{"formula": "B2PSb", "sg": "R3m", "case": "(11-20) biaxial strain, ε∥ = +4.5%, ε⊥ = 0", "xc": "PET-OMat-S (machine-learned potential)", "strain energy [meV per atom]": 54.17, "avg. in-plane stress (+ = tension) [GPa]": 11.62}